Calculated properties

| crystal | symmetry | case | method | remark | result | experiment |
|---|---|---|---|---|---|---|
| Mg$_{4}$YCu$_{2}$ | R-3m | - | DFT (LDA) | doubtful: it includes the strain energy of another functional's geometry | ΔE$_{f}$ -0.07 eV per atom | - |
| ScCo$_{2}$ | Fd-3m | - | PBEsol+DMFT | - | maximum PM-phase persistent d-shell moment 0.319 μ_B; largest instantaneous d-shell magnetic moment 1.482 μ_B | - |
| SrNi$_{4}$O$_{8}$ | R-3m | - | rMS-RPBEl | - | near-Fermi-level density of states (DOS, window half-width ≈ 0.4 eV) 0.508 states/eV per atom; spin polarisation near the Fermi level 52.67 %; max. atomic spin moment m$_{s}$ 1.330 μ_B | - |
| cadmium telluride | Pbca | - | r2SCAN+D3(BJ) | doubtful: it includes the strain energy of another functional's geometry | ΔE$_{f}$ -0.46 eV per atom | CdTe (zincblende, F-43m): formation enthalpy = -22.1 kcal/mol, or -0.479 eV/atom |
| (11-20)-oriented ZnSn$_{2}$Bi surface | R3m | film 4.4 angstroms in thickness | DFT (LDA) | doubtful | near-Fermi-level density of states (DOS, window half-width ≈ 0.2 eV) 0.211 states/eV per atom | - |
| Tl2MnBr6 | Fm-3m | - | vdW-DF-cx | - | max. atomic spin moment m$_{s}$ 2.822 μ_B | - |
| Ni$_{6}$CoCu$_{2}$In$_{6}$ | R-3 | - | PET-OMat-S (machine-learned potential) | - | ΔE$_{f}$ -0.01 eV per atom | - |
| Ti$_{8}$Co$_{2}$PdSb$_{4}$ | C2 | Ta-for-Ti substitution (Ta$_{\mathrm{Ti}}$), 1 of 16 replaced | DFT-r2SCAN | - | a-axis length 11.47 Å; b 10.35 Å; unit-cell parameter c 4.921 Å; average distance from the impurity site to the 2 nearest atoms 2.579 Å; volume change per atom 0.138 % | - |
| NdNiSb$_{2}$ | P4/nmm | - | DFT-PBEsol | - | a-axis length 4.326 Å; ρ 8.290 g cm⁻³; avg. NN distance r$_{NN}$ 2.822 Å; closest atom–atom distance 2.537 Å | - |
| (110)-oriented ScCu$_{2}$Al surface | Fm-3m | film 8.7 angstroms in thickness | LDA (VWN) | doubtful: it includes the strain energy of another functional's geometry | γ$_{surf}$ 1.79 J/m2 | - |
| NbWS4 | R3m | - | HSE06+D3(BJ) | - | near-Fermi-level density of states (DOS, window half-width ≈ 0.4 eV) 0.294 states/eV per atom | - |
| (10-11)-oriented Hf$_{4}$C$_{3}$ surface | R-3m | film 11.3 angstroms in thickness | DFT-PBEsol | - | γ$_{surf}$ 3.50 J/m2 | - |
| CdO | Pm-3n | (111) surface, 3.6 Å film | DFT-PBEsol | - | theoretical minimum vertical band gap 1.814 eV | CdO (Fm-3m): smallest direct gap = 2.22 eV (polycrystal, optical, degenerate n-type, annealed at 800 C, Burstein shifted, photocurrent spectroscopy) |
| Ba3In2P4 | C2/m | - | DFT-PBEsol | - | average volume per atom 28.4 A^3/atom | - |
| AgTeO$_{3}$ | P2$_{1}$/m | As-for-Te substitution (As$_{\mathrm{Te}}$) (6-fold site), 1 of 8 replaced | r2SCAN+D3(BJ)-ATM | doubtful: it includes the strain energy of another functional's geometry | substitutional energy 0.04 eV | - |
| Mg$_{4}$MnPd$_{5}$ | P4/mmm | - | SevenNet-l3i5 (machine-learned potential) | not the ground state | bulk modulus 120 GPa | - |